First-principles data

B6 Ta1 Ti4 [Cmmm] / r2SCAN meta-GGA / states at the Fermi level 0.41 per eV per atom
Cu1 H5 Mg1 Na2 [Cmc2_1] / r2SCAN meta-GGA / hole mass (along a) 0.64 m_e / hole mass (along c) 1.9 m_e / hole mass (along b) 7.2 m_e
B4 Ni3 O10 Zn1 [P1] / r²SCAN+U / gap slope with pressure 20.8 meV/GPa / calculated gap slope with log volume -2.84 eV / calculated least direct gap slope with log volume -3.15 eV / log moment slope with log volume 0.01 / hydrostatic bulk modulus 136 GPa
Sc3CoAl3Sn2 [P-62m] / r2SCAN meta-GGA / interband ε2 (0.5 eV) 12 / interband ε2 (0.75 eV) 11 / interband ε2 (1 eV) 15 / interband ε2 (1.25 eV) 20 / interband ε2 (1.5 eV) 29 / interband ε2 (2 eV) 20
La2Rh5C3 [P4/mbm] / r2SCAN meta-GGA / electrons per atom (filled shells, La 5d) 1.8 / band centre from the Fermi level (filled shells, La 5d) -2.75 eV / electrons per atom (filled shells, La 4f) 0.2 / band centre from the Fermi level (filled shells, La 4f) -1.88 eV / electrons per atom (filled shells, Rh 4d) 8.1 / band centre from the Fermi level (filled shells, Rh 4d) -2.48 eV
Ba5 Ga6 [P6_3/mcm] / r2SCAN meta-GGA / electrons outside the atoms per formula unit 0.20
Hf3InC2 MAX phase / r2SCAN meta-GGA / permittivity at 633 nm (ε1) 6.9 / permittivity at 633 nm (ε2) 17
Ag7As [Fm-3m] / r2SCAN meta-GGA / absorption of a small sphere in water (400 to 700 nm) 23 μm²/μm³ / absorption of a small sphere in water (700 to 1350 nm) 2.8 μm²/μm³
C1 Cl18 Na1 W6 [P1] / r²SCAN+U+rVV10 / elastic constant (C11) 31.0 GPa / elastic constant (C12) 9.1 GPa / elastic constant (C13) 9.3 GPa / elastic constant (C22) 31.0 GPa / elastic constant (C23) 9.3 GPa / elastic constant (C33) 39.9 GPa
Al3 Cu1 Ga4 La2 [P-4m2] / r2SCAN meta-GGA / unscreened plasma energy of free electrons 3.36 eV / least unscreened plasma energy over polarisations 2.20 eV / lowest plasmon 13.58 eV / plasmonic quality −ε1/ε2 at 633 nm 0.04 / sunlight absorbed by an opaque piece 38 % / daylight through a 10 nm film 16 %
Ba1 Mn2 O7 Ti2 [Imm2] / r²SCAN+U shifted to the HSE06 gap / refractive index at long wavelengths 2.06 / electronic permittivity 4.24 / refractive index at 589 nm 2.13 / birefringence at long wavelengths 0.054 / birefringence at 589 nm 0.068 / Abbe number 21
beta-La2WO6 [P2_12_12_1] / r2SCAN meta-GGA / formation energy -3.27 eV/atom; vs measured: La2WO6 (phase not stated): formation enthalpy = -2807 kJ/mol
Bi1 Ca2 O6 Y1 [R-3] / r2SCAN meta-GGA / volume 14.3 Å³/atom
Ca1 O6 V2 [C2/c] / r2SCAN meta-GGA / distance to the next valence band 0.00 eV
Ba1 O6 Ru1 Sb1 [P312] / r2SCAN meta-GGA / nearest neighbours (Ru–O) 1.96 Å / nearest neighbours (Sb–O) 2.00 Å / nearest neighbours (Ba–O) 2.70 Å
Ca3 Mg9 Rh2 [Immm] / r2SCAN meta-GGA / unscreened plasma energy of free electrons 4.08 eV / least unscreened plasma energy over polarisations 3.78 eV / lowest plasmon 10.70 eV / plasmonic quality −ε1/ε2 at 633 nm 1.1 / sunlight absorbed by an opaque piece 26 % / daylight through a 10 nm film 38 %
Pt5 Zn1 [Cmmm] / r2SCAN meta-GGA / resistivity times mean free path along worst axis 14.6 ×10⁻¹⁶ Ω m²
Ba1 Cs1 F6 Mo1 [Imma] / r²SCAN+U shifted to the HSE06 gap / refractive index at 589 nm (along a) 1.54 / refractive index at 589 nm (along b) 1.56 / refractive index at 589 nm (along c) 1.55
YbGa [Pm-3m] / r2SCAN meta-GGA (remark: metallic, and in good metals electrons carry most of the heat) / bulk over shear modulus 1.70 / longitudinal sound speed 3.31 km/s / transverse sound speed 1.90 km/s / mean sound speed 2.11 km/s / Debye temperature 222 K / minimum lattice thermal conductivity 0.49 W/(m K)
Cu1 Ga2 Ir2 Ni1 Ti2 [P-4m2] / r2SCAN meta-GGA / nearest neighbours (Ir–Ga) 2.61 Å / nearest neighbours (Ni–Ga) 2.61 Å / nearest neighbours (Ti–Ir) 2.61 Å / nearest neighbours (Ti–Ni) 2.61 Å / nearest neighbours (Cu–Ga) 2.62 Å
BaCu3P3 [Pm-3n] / r2SCAN meta-GGA / interband ε2 (0.5 eV) 46 / interband ε2 (0.75 eV) 21 / interband ε2 (1 eV) 30 / interband ε2 (1.25 eV) 37 / interband ε2 (1.5 eV) 34 / interband ε2 (2 eV) 7.5
Au1 Pd2 Sb1 [P4/mmm] / r2SCAN meta-GGA / reflectance (450 nm) 57 % / reflectance (550 nm) 59 % / reflectance (633 nm) 61 % / reflectance (650 nm) 62 %
Cu2 Dy1 O4 Tm1 [P-3m1] / r2SCAN meta-GGA / electron mass (in the ab plane) 0.88 m_e / electron mass (along c) 0.61 m_e
Ag1 Cl8 Cu2 Zr1 [P-1] / r²SCAN+rVV10 shifted to the HSE06 gap / refractive index at long wavelengths 2.29 / electronic permittivity 5.25 / refractive index at 589 nm 1.94 / birefringence at long wavelengths 0.404 / birefringence at 589 nm 0.237 / onset of direct absorption at 1 per μm 1.04 eV
Ba1 Bi1 O5 V1 [P-1] / r2SCAN meta-GGA / electrons per atom (filled shells, V 3d) 3.0 / band centre from the valence band top (filled shells, V 3d) -3.29 eV / electrons per atom (filled shells, O 2p) 5.0 / band centre from the valence band top (filled shells, O 2p) -2.19 eV
Ca1 O12 P3 Sb1 Ti1 [R3c] / HSE06 hybrid DFT / calculated least direct gap 3.65 eV / calculated band gap with spin-orbit coupling 3.64 eV / calculated least direct gap with spin-orbit coupling 3.64 eV
Ag2 Al1 B1 O4 [I-4] / r²SCAN shifted to the HSE06 gap / calculated onset above band gap 0.58 eV / onset of direct absorption at 10 per μm 4.96 eV / direct absorption at 589 nm 0.00 per μm / efficiency of an ideal solar cell 0.5 μm thick by direct absorption 3.6 %
Cu2 Ge2 Pr1 [I4/mmm] / r2SCAN meta-GGA / absorption of a small sphere in water (400 to 700 nm) 16 μm²/μm³ / absorption of a small sphere in water (700 to 1350 nm) 6.2 μm²/μm³
SrCF [C2/m] / r2SCAN meta-GGA / bulk modulus 57 GPa
C9H11Cl3N2O3 [P-1] / r²SCAN+SOC / valence spin splitting 0.00 meV / valence spin splitting coefficient α 0.00 eV Å / conduction spin splitting 0.00 meV / conduction spin splitting coefficient α 0.00 eV Å
Br12 Ca1 Sr5 [C2/m] / HSE06 hybrid DFT / calculated band gap with spin-orbit coupling 5.44 eV
Am1 Ce1 Cl6 [P-6] / r²SCAN+U / magnetisation 0.39 T